{"formula": "Ti3Ta", "sg": "Imm2", "case": "(100) surface, 8.4 Å film", "xc": "rev-vdW-DF2", "near-Fermi-level density of states (DOS, window half-width ≈ 0.2 eV) [states/eV per atom]": 1.555}
{"formula": "Au3Cu4InSn8", "sg": "P3m1", "case": "neutral Sn vacancy (site 4 of 8), 48-atom cell, from the pure elements", "xc": "AM05", "remark": "doubtful: it includes the strain energy of another functional's geometry", "defect formation enthalpy ΔHf [eV]": 2.03}
{"formula": "zirconium sulfide ZrS2", "sg": "No. 227", "case": "(0 0 1) slab, 7.7-Å-thick slab", "xc": "hybrid DFT (HSE06)", "E_surf [J/m^2]": 0.52}
{"formula": "intermetallic ScZrCu4Ga2", "sg": "No. 187", "case": "(11-20) slab, 6.2-Å-thick slab", "xc": "DFT (r2SCAN)", "average distance from each atom to its closest neighbor [Å]": 2.558, "distance between the top and bottom atomic planes of the slab [Å]": 4.330, "smallest interatomic separation [Å]": 2.507}
{"formula": "InAl3P4", "sg": "Cm", "case": "neutral In vacancy, 48-atom cell", "xc": "BEEF-vdW", "remark": "doubtful: the moment doesn't fit the electron count, so bands are partly filled on this k-mesh", "net magnetic moment of the simulation cell (spin only) [μB]": 1.999, "largest atomic spin magnetic moment [μB]": 0.299}
{"formula": "intermetallic V7Sn", "sg": "No. 139", "case": "(1 0 0) slab, 10.6-Å-thick slab", "xc": "vdW-DF3-opt1", "work function φ [eV]": 4.70}
{"formula": "intermetallic Pt4Cu5", "sg": "No. 139", "case": "(0 0 1) slab, 3.8-Å-thick slab", "xc": "DFT (r2SCAN)", "computed Eg [eV]": 0.00}
{"formula": "calcium zinc oxide CaZnO2", "sg": "No. 62", "xc": "hybrid DFT (HSE06)", "computed Eg [eV]": 3.77}
{"formula": "gamma-Ge3N4", "sg": "No. 227", "case": "Rh_Ge (4-fold site), 1/12 substitution", "xc": "hybrid DFT (HSE06)", "largest atomic spin magnetic moment [μB]": 0.678}
{"formula": "palladium gold telluride Pd3AuTe8", "sg": "No. 12", "case": "neutral Te_Pd (site 1 of 2), 36-atom simulation cell, with respect to the elemental phases", "xc": "hybrid DFT (HSE06)", "remark": "doubtful: it includes the strain energy of another functional's geometry", "defect formation enthalpy ΔHf [eV]": 1.78}
{"formula": "D019 MoCo3", "case": "Ni_Mo, 1/6 substitution", "xc": "TM", "remark": "doubtful: it includes the strain energy of another functional's geometry", "substitution energy [eV]": 1.04}
{"formula": "SrPtZn", "sg": "P-62m", "case": "(10-10) surface, 6.3 Å film", "xc": "r2SCAN+SOC", "E_surf [J/m^2]": 0.90}
{"formula": "InSb3STe5", "sg": "Cm", "case": "sheet, 3 layers", "xc": "r2SCAN+D3(BJ)", "remark": "doubtful", "E_vac − E_VBM [eV]": 5.20}
{"formula": "intermetallic ScZr5Ru4", "sg": "No. 123", "case": "(1 1 0) slab, 9.2-Å-thick slab", "xc": "r2SCAN+rVV10", "near-Fermi-level density of states (DOS, window half-width ≈ 0.2 eV) [states/eV per atom]": 0.828}
{"formula": "intermetallic BaAg2Zn2", "sg": "No. 139", "case": "(1 0 0) slab, 4.7-Å-thick slab", "xc": "WC", "remark": "doubtful", "near-Fermi-level density of states (DOS, window half-width ≈ 0.2 eV) [states/eV per atom]": 0.474}
{"formula": "intermetallic Pd13Pt2Au18", "sg": "No. 1", "case": "mid pair", "xc": "MACE-MPA-0 (machine-learned potential)", "defect pairing energy (negative when pairing is favourable) [eV]": 0.181}
{"formula": "titanium vanadium tungsten carbide Ti3VWC5", "sg": "No. 160", "case": "P_C (site 4 of 5), 1/20 substitution", "xc": "SevenNet-0 (machine-learned potential)", "substitution energy [eV]": -0.14}
{"formula": "intermetallic SrLa3Au4", "sg": "No. 123", "case": "neutral Sr_La (site 2 of 3), 32 atoms per supercell", "xc": "DFT (r2SCAN)", "average outward movement of the atoms coordinating the defect site [Å]": 0.090, "maximum atomic displacement in the host lattice [Å]": 0.090}
{"formula": "intermetallic Sr2NiCu", "sg": "No. 194", "case": "(10-10) slab, 7.2-Å-thick slab", "xc": "hybrid DFT (HSE06)", "work function φ [eV]": 2.81}
{"formula": "Ta2Ni2GeSi", "sg": "No. 26", "case": "(0 1 0) slab, 14.1-Å-thick slab", "xc": "BEEF-vdW", "work function φ [eV]": 4.42}
{"formula": "InGa6P3Sb4", "sg": "No. 8", "xc": "DFT (r2SCAN)", "computed HOMO-LUMO gap [eV]": 0.000}
{"formula": "zinc-blende CdSe", "sg": "F-43m", "xc": "DFT (r2SCAN)", "length of lattice vector a [Å]": 6.133, "measured": "a = 6.05 Å (cubic, 300 K)"}
{"formula": "1T-PdTe2", "case": "Ni_Pd, 1/9 substitution", "xc": "DFT (r2SCAN)", "near-Fermi-level density of states (DOS, window half-width ≈ 0.4 eV) [states/eV per atom]": 0.447}
{"formula": "Ta2V2CN3", "sg": "P3m1", "case": "(11-20) surface, 4.7 Å film", "xc": "hybrid DFT (HSE06)", "work function φ [eV]": 3.76}
{"formula": "Al6PAsSb4", "sg": "P1", "case": "neutral Al-on-P antisite, 48-atom cell", "xc": "DFT (r2SCAN)", "average outward movement of the atoms coordinating the defect site [Å]": 0.140, "maximum atomic displacement in the host lattice [Å]": 0.216}
{"formula": "intermetallic Fe4Pt3Cu2", "sg": "No. 12", "xc": "EAM (force field)", "volume per atom [Å³/atom]": 12.2}
{"formula": "ZrTeS4", "case": "Nb_Te in a sheet, 1/6 substitution", "xc": "PET-OMat-S (machine-learned potential)", "substitution energy [eV]": -2.79}
{"formula": "Pt3SeS5", "sg": "No. 8", "case": "nanosheet, 2-layer-thick film", "xc": "mTASK", "remark": "doubtful", "electron band mass [m₀]": 0.50}
{"formula": "tungsten vanadium oxide WV2O6", "sg": "No. 136", "case": "(0 0 1) slab, 8.6-Å-thick slab", "xc": "DFT (PBEsol)", "average distance from each atom to its closest neighbor [Å]": 1.871, "distance between the top and bottom atomic planes of the slab [Å]": 7.154, "smallest interatomic separation [Å]": 1.822}
{"formula": "barium platinum phosphide BaPt2P", "sg": "No. 141", "case": "S_P, 1/8 substitution", "xc": "SG4", "substitution energy [eV]": -0.13}
{"formula": "intermetallic Sr2CaAu", "sg": "No. 62", "case": "(0 1 0) slab, 5.2-Å-thick slab", "xc": "DFT (PBEsol)", "near-Fermi-level density of states (DOS, window half-width ≈ 0.2 eV) [states/eV per atom]": 0.957}
{"formula": "Ta3Nb8", "sg": "C2/m", "case": "Hf substituting for Ta (site 1 of 2), 16.7% Hf", "xc": "WC", "near-Fermi-level density of states (DOS, window half-width ≈ 0.4 eV) [states/eV per atom]": 1.421}